the barium titanium nitride BaTiN₂ (P4/nmm, no. 129) was studied in DFT (r2SCAN), where its rms vibrational amplitude of barium in the c direction at 298 K equals 0.092 Å, its r.m.s. amplitude of thermal vibration of Ba transverse to the c-axis at T = 298 K equals 0.084 Å, its rms vibrational amplitude of titanium in the c direction at 298 K equals 0.064 Å, its r.m.s. amplitude of thermal vibration of Ti transverse to the c-axis at T = 298 K equals 0.063 Å, its rms vibrational amplitude of nitrogen in the c direction at 298 K equals 0.091 Å and its r.m.s. amplitude of thermal vibration of N transverse to the c-axis at T = 298 K equals 0.082 Å.

Within DFT (r2SCAN), olivine GeMn₂S₄ is found to have a r.m.s. amplitude of vibration of sulfur parallel to the a axis at 298 K of 0.099 Å, a u_rms(S) along b at 298 K of 0.100 Å and an rms vibrational amplitude of sulfur in the c direction at 298 K of 0.091 Å.

Within DFT (r2SCAN), B₆Ba₂FNa₃O₁₂ (P6₃/m, no. 176) is found to have an rms vibrational amplitude of sodium in the c direction at 298 K of 0.122 Å, a r.m.s. amplitude of thermal vibration of Na transverse to the c-axis at T = 298 K of 0.125 Å, an rms vibrational amplitude of barium in the c direction at 298 K of 0.102 Å, a r.m.s. amplitude of thermal vibration of Ba transverse to the c-axis at T = 298 K of 0.103 Å, an rms vibrational amplitude of boron in the c direction at 298 K of 0.111 Å and a r.m.s. amplitude of thermal vibration of B transverse to the c-axis at T = 298 K of 0.095 Å.

Within DFT (r2SCAN), the thallium samarium tungsten oxide TlSmW₂O₈ (C2/c, no. 15) is found to have a r.m.s. amplitude of vibration of tungsten parallel to the a axis at 298 K of 0.068 Å, a u_rms(W) along b at 298 K of 0.065 Å, an rms vibrational amplitude of tungsten in the c direction at 298 K of 0.067 Å, a r.m.s. amplitude of vibration of oxygen parallel to the a axis at 298 K of 0.093 Å, a u_rms(O) along b at 298 K of 0.090 Å and an rms vibrational amplitude of oxygen in the c direction at 298 K of 0.091 Å.

Within DFT (r2SCAN), the barium iridium oxide Ba₂Ir₃O₈ (C2/m, no. 12) is found to have a r.m.s. amplitude of vibration of barium parallel to the a axis at 298 K of 0.097 Å, a u_rms(Ba) along b at 298 K of 0.092 Å, an rms vibrational amplitude of barium in the c direction at 298 K of 0.090 Å, a r.m.s. amplitude of vibration of iridium parallel to the a axis at 298 K of 0.088 Å, a u_rms(Ir) along b at 298 K of 0.062 Å and an rms vibrational amplitude of iridium in the c direction at 298 K of 0.061 Å.

Within DFT (r2SCAN), α-AlBaF₅ is found to have a r.m.s. amplitude of vibration of fluorine parallel to the a axis at 298 K of 0.115 Å, a u_rms(F) along b at 298 K of 0.113 Å and an rms vibrational amplitude of fluorine in the c direction at 298 K of 0.105 Å.

Within r2SCAN+rVV10, the barium manganese sulfide Ba₂MnS₃ (Pnma, no. 62) is found to have a r.m.s. amplitude of vibration of barium parallel to the a axis at 298 K of 0.102 Å, a u_rms(Ba) along b at 298 K of 0.093 Å, an rms vibrational amplitude of barium in the c direction at 298 K of 0.098 Å, a r.m.s. amplitude of vibration of manganese parallel to the a axis at 298 K of 0.098 Å, a u_rms(Mn) along b at 298 K of 0.097 Å and an rms vibrational amplitude of manganese in the c direction at 298 K of 0.100 Å.

CN₄Sr₄ (Pnma, no. 62) was studied in DFT (r2SCAN), where its r.m.s. amplitude of vibration of strontium parallel to the a axis at 298 K equals 0.100 Å, its u_rms(Sr) along b at 298 K equals 0.095 Å, its rms vibrational amplitude of strontium in the c direction at 298 K equals 0.107 Å, its r.m.s. amplitude of vibration of carbon parallel to the a axis at 298 K equals 0.118 Å, its u_rms(C) along b at 298 K equals 0.112 Å and its rms vibrational amplitude of carbon in the c direction at 298 K equals 0.117 Å.

NaNi(SO₄)F·2H₂O (P2₁/m, no. 11) was studied in r2SCAN+U, where its r.m.s. amplitude of vibration of oxygen parallel to the a axis at 298 K equals 0.115 Å, its u_rms(O) along b at 298 K equals 0.127 Å, its rms vibrational amplitude of oxygen in the c direction at 298 K equals 0.115 Å, its r.m.s. amplitude of vibration of fluorine parallel to the a axis at 298 K equals 0.109 Å, its u_rms(F) along b at 298 K equals 0.084 Å and its rms vibrational amplitude of fluorine in the c direction at 298 K equals 0.122 Å.

Within DFT (r2SCAN), the yttrium silicide YSi₃ (I4/mmm, no. 139) is found to have an rms vibrational amplitude of yttrium in the c direction at 298 K of 0.074 Å, a r.m.s. amplitude of thermal vibration of Y transverse to the c-axis at T = 298 K of 0.086 Å, an rms vibrational amplitude of silicon in the c direction at 298 K of 0.084 Å and a r.m.s. amplitude of thermal vibration of Si transverse to the c-axis at T = 298 K of 0.088 Å.

Within DFT (r2SCAN), MgZn2Se3 (Cc) is found to have a r.m.s. amplitude of vibration of selenium parallel to the a axis at 298 K of 0.102 Å, a u_rms(Se) along b at 298 K of 0.102 Å and an rms vibrational amplitude of selenium in the c direction at 298 K of 0.105 Å.

Within r2SCAN+U, the magnesium zinc nickel fluoride MgZnNiF₆ (P3̄1c, no. 163) is found to have an rms vibrational amplitude of fluorine in the c direction at 298 K of 0.095 Å and a r.m.s. amplitude of thermal vibration of F transverse to the c-axis at T = 298 K of 0.090 Å.

Co5SbO8 (C2/c) was studied in r2SCAN+U, where its r.m.s. amplitude of vibration of oxygen parallel to the a axis at 298 K equals 0.076 Å, its u_rms(O) along b at 298 K equals 0.075 Å and its rms vibrational amplitude of oxygen in the c direction at 298 K equals 0.074 Å.

the sodium gadolinium chloride Na₂GdCl₅ (Pnma, no. 62) was studied in DFT (r2SCAN), where its r.m.s. amplitude of vibration of chlorine parallel to the a axis at 298 K equals 0.155 Å, its u_rms(Cl) along b at 298 K equals 0.160 Å and its rms vibrational amplitude of chlorine in the c direction at 298 K equals 0.150 Å.

Within r2SCAN+rVV10, the barium thulium sulfide BaTm₂S₄ (Pnma, no. 62) is found to have a r.m.s. amplitude of vibration of barium parallel to the a axis at 298 K of 0.089 Å, a u_rms(Ba) along b at 298 K of 0.084 Å, an rms vibrational amplitude of barium in the c direction at 298 K of 0.094 Å, a r.m.s. amplitude of vibration of thulium parallel to the a axis at 298 K of 0.086 Å, a u_rms(Tm) along b at 298 K of 0.077 Å and an rms vibrational amplitude of thulium in the c direction at 298 K of 0.082 Å.

Within DFT (r2SCAN), the gallium aluminum nitride GaAl₂N₃ (Cm, no. 8) is found to have a r.m.s. amplitude of vibration of nitrogen parallel to the a axis at 298 K of 0.059 Å, a u_rms(N) along b at 298 K of 0.059 Å and an rms vibrational amplitude of nitrogen in the c direction at 298 K of 0.059 Å.

CaNi₂O₅ (Pmmn, no. 59) was studied in r2SCAN+U, where its r.m.s. amplitude of vibration of oxygen parallel to the a axis at 298 K equals 0.091 Å, its u_rms(O) along b at 298 K equals 0.085 Å and its rms vibrational amplitude of oxygen in the c direction at 298 K equals 0.094 Å.

CuZnPdO4 (Imma) was studied in DFT (r2SCAN), where its r.m.s. amplitude of vibration of copper parallel to the a axis at 298 K equals 0.073 Å, its u_rms(Cu) along b at 298 K equals 0.069 Å, its rms vibrational amplitude of copper in the c direction at 298 K equals 0.082 Å, its r.m.s. amplitude of vibration of zinc parallel to the a axis at 298 K equals 0.081 Å, its u_rms(Zn) along b at 298 K equals 0.075 Å and its rms vibrational amplitude of zinc in the c direction at 298 K equals 0.077 Å.

Within DFT (r2SCAN), the barium lanthanum aluminum oxide BaLaAlO₄ (P2₁2₁2₁, no. 19) is found to have a r.m.s. amplitude of vibration of aluminum parallel to the a axis at 298 K of 0.065 Å, a u_rms(Al) along b at 298 K of 0.070 Å, an rms vibrational amplitude of aluminum in the c direction at 298 K of 0.065 Å, a r.m.s. amplitude of vibration of oxygen parallel to the a axis at 298 K of 0.094 Å, a u_rms(O) along b at 298 K of 0.098 Å and an rms vibrational amplitude of oxygen in the c direction at 298 K of 0.096 Å.

Within r2SCAN+rVV10, the gallium bismuth arsenide Ga₄BiAs₃ (Amm2, no. 38) is found to have a r.m.s. amplitude of vibration of arsenic parallel to the a axis at 298 K of 0.091 Å, a u_rms(As) along b at 298 K of 0.093 Å and an rms vibrational amplitude of arsenic in the c direction at 298 K of 0.092 Å.

the sodium uranium oxide NaUO₃ (Pnma, no. 62) was studied in r2SCAN+U, where its r.m.s. amplitude of vibration of sodium parallel to the a axis at 298 K equals 0.129 Å, its u_rms(Na) along b at 298 K equals 0.134 Å, its rms vibrational amplitude of sodium in the c direction at 298 K equals 0.115 Å, its r.m.s. amplitude of vibration of uranium parallel to the a axis at 298 K equals 0.058 Å, its u_rms(U) along b at 298 K equals 0.059 Å and its rms vibrational amplitude of uranium in the c direction at 298 K equals 0.059 Å.

KNaMnO2 (Cccm) was studied in r2SCAN+U, where its r.m.s. amplitude of vibration of potassium parallel to the a axis at 298 K equals 0.127 Å, its u_rms(K) along b at 298 K equals 0.181 Å, its rms vibrational amplitude of potassium in the c direction at 298 K equals 0.158 Å, its r.m.s. amplitude of vibration of sodium parallel to the a axis at 298 K equals 0.121 Å, its u_rms(Na) along b at 298 K equals 0.123 Å and its rms vibrational amplitude of sodium in the c direction at 298 K equals 0.125 Å.

Co(H2PO4)2·2H2O (P21/c) was studied in r2SCAN+U+rVV10, where its r.m.s. amplitude of vibration of cobalt parallel to the a axis at 298 K equals 0.093 Å, its u_rms(Co) along b at 298 K equals 0.085 Å, its rms vibrational amplitude of cobalt in the c direction at 298 K equals 0.089 Å, its r.m.s. amplitude of vibration of hydrogen parallel to the a axis at 298 K equals 0.162 Å, its u_rms(H) along b at 298 K equals 0.162 Å and its rms vibrational amplitude of hydrogen in the c direction at 298 K equals 0.154 Å.

NdNi₂Al₃ intermetallic (P6/mmm, no. 191) was studied in DFT (r2SCAN), where its rms vibrational amplitude of neodymium in the c direction at 298 K equals 0.069 Å, its r.m.s. amplitude of thermal vibration of Nd transverse to the c-axis at T = 298 K equals 0.072 Å, its rms vibrational amplitude of nickel in the c direction at 298 K equals 0.072 Å, its r.m.s. amplitude of thermal vibration of Ni transverse to the c-axis at T = 298 K equals 0.101 Å, its rms vibrational amplitude of aluminum in the c direction at 298 K equals 0.081 Å and its r.m.s. amplitude of thermal vibration of Al transverse to the c-axis at T = 298 K equals 0.075 Å.

hexagonal Ni₂P was studied in DFT (r2SCAN), where its rms vibrational amplitude of nickel in the c direction at 298 K equals 0.084 Å, its r.m.s. amplitude of thermal vibration of Ni transverse to the c-axis at T = 298 K equals 0.098 Å, its rms vibrational amplitude of phosphorus in the c direction at 298 K equals 0.079 Å and its r.m.s. amplitude of thermal vibration of P transverse to the c-axis at T = 298 K equals 0.072 Å.

NO₄Y (Pcca, no. 54) was studied in r2SCAN+rVV10, where its r.m.s. amplitude of vibration of yttrium parallel to the a axis at 298 K equals 0.066 Å, its u_rms(Y) along b at 298 K equals 0.079 Å, its rms vibrational amplitude of yttrium in the c direction at 298 K equals 0.066 Å, its r.m.s. amplitude of vibration of nitrogen parallel to the a axis at 298 K equals 0.090 Å, its u_rms(N) along b at 298 K equals 0.083 Å and its rms vibrational amplitude of nitrogen in the c direction at 298 K equals 0.091 Å.

GaRhO3 (R-3) was studied in DFT (r2SCAN), where its rms vibrational amplitude of gallium in the c direction at 298 K equals 0.064 Å, its r.m.s. amplitude of thermal vibration of Ga transverse to the c-axis at T = 298 K equals 0.059 Å, its rms vibrational amplitude of rhodium in the c direction at 298 K equals 0.052 Å, its r.m.s. amplitude of thermal vibration of Rh transverse to the c-axis at T = 298 K equals 0.048 Å, its rms vibrational amplitude of oxygen in the c direction at 298 K equals 0.069 Å and its r.m.s. amplitude of thermal vibration of O transverse to the c-axis at T = 298 K equals 0.063 Å.

Within DFT (r2SCAN), PRuSe (P2₁/c, no. 14) is found to have a r.m.s. amplitude of vibration of ruthenium parallel to the a axis at 298 K of 0.050 Å, a u_rms(Ru) along b at 298 K of 0.049 Å, an rms vibrational amplitude of ruthenium in the c direction at 298 K of 0.049 Å, a r.m.s. amplitude of vibration of phosphorus parallel to the a axis at 298 K of 0.062 Å, a u_rms(P) along b at 298 K of 0.059 Å and an rms vibrational amplitude of phosphorus in the c direction at 298 K of 0.062 Å.

perovskite O₃SmTi was studied in r2SCAN+U, where its r.m.s. amplitude of vibration of samarium parallel to the a axis at 298 K equals 0.066 Å, its u_rms(Sm) along b at 298 K equals 0.070 Å, its rms vibrational amplitude of samarium in the c direction at 298 K equals 0.071 Å, its r.m.s. amplitude of vibration of titanium parallel to the a axis at 298 K equals 0.060 Å, its u_rms(Ti) along b at 298 K equals 0.060 Å and its rms vibrational amplitude of titanium in the c direction at 298 K equals 0.060 Å.

Within DFT (r2SCAN), the strontium gallium oxide Sr₃Ga₄O₉ (P1̄, no. 2) is found to have a r.m.s. amplitude of vibration of strontium parallel to the a axis at 298 K of 0.092 Å, a u_rms(Sr) along b at 298 K of 0.089 Å, an rms vibrational amplitude of strontium in the c direction at 298 K of 0.091 Å, a r.m.s. amplitude of vibration of gallium parallel to the a axis at 298 K of 0.084 Å, a u_rms(Ga) along b at 298 K of 0.079 Å and an rms vibrational amplitude of gallium in the c direction at 298 K of 0.079 Å.

monoclinic La₂O₅Si was studied in DFT (r2SCAN), where its r.m.s. amplitude of vibration of oxygen parallel to the a axis at 298 K equals 0.092 Å, its u_rms(O) along b at 298 K equals 0.098 Å and its rms vibrational amplitude of oxygen in the c direction at 298 K equals 0.090 Å.

Within DFT (r2SCAN), Ca₃Ga₃O₁₄SbSi₂ (P321, no. 150) is found to have an rms vibrational amplitude of silicon in the c direction at 298 K of 0.078 Å, a r.m.s. amplitude of thermal vibration of Si transverse to the c-axis at T = 298 K of 0.082 Å, an rms vibrational amplitude of oxygen in the c direction at 298 K of 0.098 Å and a r.m.s. amplitude of thermal vibration of O transverse to the c-axis at T = 298 K of 0.112 Å.